When Zr3ZnO (Cmcm) is calculated with r2SCAN meta-GGA, the DOS within ~0.2 eV of EF is 0.626 states/eV per atom.
When the CaMg5Y4 (101) surface (P4/mmm) (film thickness 11.1 Å) is calculated with r2SCAN meta-GGA, the DOS within ~0.2 eV of EF is 1.138 states/eV per atom.
When the CuPtSb (001) surface (Cmce) (film thickness 12.9 Å) is calculated with r2SCAN meta-GGA, the DOS within ~0.2 eV of EF is 0.487 states/eV per atom.
We ran vdW-DF3-opt1 on the (100) surface of Ta2AuAl (I4/mmm) (9.7 Å film) and found that its DOS within ~0.2 eV of EF is 0.725 states/eV per atom.
We ran r2SCAN meta-GGA on the Nb3W2Mo (110) surface (P4mm) (film thickness 4.5 Å) and found that its DOS within ~0.2 eV of EF is 1.185 states/eV per atom.
When ScCo2BSi (I4mm) is calculated with HSE06 hybrid DFT, the DOS within ~0.2 eV of EF is 0.264 states/eV per atom.
When Ca6NiAs2 (P-62m) is calculated with HSE06 hybrid DFT, the DOS within ~0.2 eV of EF is 0.458 states/eV per atom.
When the LaAg5Zn7 (100) surface (C2) (film thickness 4.6 Å) is calculated with HSE06 hybrid DFT, the DOS within ~0.2 eV of EF is 0.478 states/eV per atom.
We ran GGA-PBEsol on the BaAg5Ga2 (010) surface (Immm) (film thickness 11.3 Å) (remark: doubtful) and found that its DOS within ~0.2 eV of EF is 0.526 states/eV per atom.
When the TiW2Mn (110) surface (F-43m) (film thickness 10.8 Å) is calculated with optB86b-vdW, the DOS within ~0.2 eV of EF is 0.936 states/eV per atom, the electron spin polarization in an energy window around EF is 2.23 % and the largest single-site spin moment (m_max) is 2.037 Bohr magnetons.
We ran HSE12 on the Ag4Al5 (100) surface (P-1) (film thickness 12.1 Å) (remark: doubtful) and found that its DOS within ~0.2 eV of EF is 0.292 states/eV per atom.
When a (100)-cut slab of LaAuInGa2 (t_film ≈ 9 Å, surface ∥ parent {100}_tet, Sn replacing the outermost Ga) is calculated with r2SCAN meta-GGA, the DOS within ~0.2 eV of EF is 0.365 states/eV per atom.